DFT results

Formula, Symmetry, System, Functional, Remark, Result
trigonal Nb2CN, P3m1, "+3.6% strain along the [1-100] axis, no transverse cell relaxation", DFT (PBEsol), -, N(E) within ~0.2 eV of E_F 0.695 states/eV per atom; mean Fermi speed 3.678 10⁵ m/s; energy relative to the unstrained structure 11.71 meV/atom; uniaxial stress (tension positive) 7.997 GPa
hexagonal Lu2CoIn3, P63/mmc, ferromagnetic order, DFT (PBEsol), -, unit cell dimension a 5.748 Å; unit-cell parameter c 8.647 Å; ρ 10.11 g cm⁻³; average distance from each atom to its closest neighbor 2.852 Å
β-SnF2, P212121, -2% [100] uniaxial strain, rev-vdW-DF2, -, calculated minimum direct band gap 3.845 eV
orthorhombic PtPdGeSi, Pmc21, +0.8% [001] uniaxial strain, DFT (PBEsol), -, volume per atom 15 Å^3/atom
monoclinic PtIrSi2, P21/m, -, DFT (PBE), -, average Ir-site bond length (10 nearest neighbors) 2.650 Å
MgS, F-43m, -, DFT-LDA, -, Poisson's ratio (Voigt–Reuss–Hill average) 0.363; longitudinal wave speed c_L in a polycrystal 6.393 km s⁻¹; polycrystalline shear wave velocity 2.964 km s⁻¹; Debye temperature (elastic) 355.0 K
Hf2W2C3, R-3m, -, r2SCAN meta-GGA, -, N(E) within ~0.2 eV of E_F 0.494 states/eV per atom
Mg2Cd4Se3Te3, P3m1, on the lattice of Mg2Zn4Se3Te3, HSE03, -, calculated minimum direct band gap 1.239 eV
ordered W0.5Mo0.5O3, -, "two-dimensional crystal, ε_biax = -2% in plane", PET-OMAD-S (machine-learned potential), doubtful, energy relative to the unstrained structure 10.94 meV/atom; mean in-plane 2D stress (positive = tensile) -5.393 N/m
rhombohedral RuNi, R-3m, +0.75% (0001) biaxial strain, PET-MAD-S 1.6 (machine-learned potential), -, energy relative to the unstrained structure 2.437 meV/atom; average in-plane stress (tensile positive) 4.202 GPa
rhombohedral BiAlO3, R3c, starting from the P1 structure, HSE06@PBE, -, calculated band gap 4.0 eV
Li2BiNbO6, R3, on the lattice of Li2TaNbO6, DFT (PBE), -, average distance from each atom to its closest neighbor 1.953 Å; average Bi-site bond length (6 nearest neighbors) 2.115 Å
monoclinic GeSiN2O, Cc, "+2% strain along the [010] axis, no transverse cell relaxation", DFT (PBEsol), -, average distance from each atom to its closest neighbor 1.701 Å; minimum first-shell distance around Ge 1.767 Å; d_max from Ge to its first coordination shell 1.842 Å
Hf2Nb2CN3, Pm, -, r2SCAN meta-GGA, -, unit cell dimension a 5.509 Å; lattice parameter b 3.168 Å; unit-cell parameter c 5.555 Å; ρ 10.88 g cm⁻³; average distance from each atom to its closest neighbor 2.200 Å; interaxial angle β in the conventional cell 110.1 °
monoclinic LiCu3Al4O8, C2, -, r2SCAN meta-GGA, -, average electron effective mass 0.61 mₑ
rhombohedral GeScInS4, R3m, -, rVV10, -, ρ 3.774 g cm⁻³; average distance from each atom to its closest neighbor 2.551 Å; unit cell dimension a 3.781 Å; unit-cell parameter c 38.45 Å; average In-site bond length (3 nearest neighbors) 2.520 Å
LiFeS2, C2/m, "+3% biaxial strain in the (001) plane, other dimensions held", DFT (PBEsol), -, largest atomic spin magnetic moment 0.977 μ_B; average in-plane stress (tensile positive) 6.674 GPa
Na3AuBr4, I4/mmm, -, PBE+D3, -, average electron effective mass 0.39 mₑ
rhombohedral ScAgS2, R3m, -, mBJ, -, hole eff. mass (directional harmonic avg.) 0.641 mₑ
tetragonal PdNi3Si8, P4/mmm, -, DFT (PBEsol), -, N(E) within ~0.4 eV of E_F 0.310 states/eV per atom
AuBr, -, sheet, DFT (PBEsol), -, average distance from each atom to its closest neighbor 2.755 Å; distance between the outermost atomic planes 4.272 Å; unit cell dimension a 4.091 Å; average Au-site bond length (7 nearest neighbors) 2.766 Å
tetragonal IrCo2Pt, I-4m2, "(100) in-plane biaxial strain of +1%, no out-of-plane cell relaxation", DFT (PBEsol), -, N(E) within ~0.2 eV of E_F 1.527 states/eV per atom; mean Fermi speed 2.645 10⁵ m/s; spin polarization near the Fermi level -5.11 %; largest atomic spin magnetic moment 1.477 μ_B; energy relative to the unstrained structure 4.369 meV/atom; average in-plane stress (tensile positive) 5.556 GPa
cubic MoCo2Al, Fm-3m, +3% [001] uniaxial strain, DFT-LDA, -, net spin moment 0.4 μB per atom
monoclinic HfWO4, Pc, -, DFT (PBE), -, N(E) within ~0.4 eV of E_F 0.367 states/eV per atom
trigonal HfZrTiN3, P3m1, "(0001) in-plane biaxial strain of +3%, no out-of-plane cell relaxation", revPBE, -, calculated band gap 0.0 eV
cubic KFe2S6, Fd-3m, P = 8 GPa, LAK, not the ground state, N(E) within ~0.4 eV of E_F 0.584 states/eV per atom; spin polarization near the Fermi level -43.83 %; largest atomic spin magnetic moment 2.239 μ_B
rhombohedral Zn5SSe2Te2, R3m, -, Stillinger-Weber (force field), -, stiffness matrix element C44 29.10 GPa
monoclinic Pt3Ni5Ge3Si5, Pm, +1% (001) biaxial strain, SevenNet-l3i5 (machine-learned potential), -, volume per atom 14 Å^3/atom
monoclinic YScAl2N4, P2/m, -1.5% (001) biaxial strain, HSEsol, -, calculated minimum direct band gap 1.553 eV
orthorhombic Cu2NiSn, Cmcm, "(001) in-plane biaxial strain of +1%, no out-of-plane cell relaxation", DFT (PBE), -, N(E) within ~0.2 eV of E_F 0.479 states/eV per atom; energy relative to the unstrained structure 2.025 meV/atom; average in-plane stress (tensile positive) 2.572 GPa
cubic K2TaVO6, Fm-3m, -, DFT (PBEsol), doubtful, average high-frequency dielectric constant 9.411; zero-frequency electronic refractive index (directional average) 3.068
MgCdTe2, P3m1, -, DFT (PBE), -, calculated minimum direct band gap 1.267 eV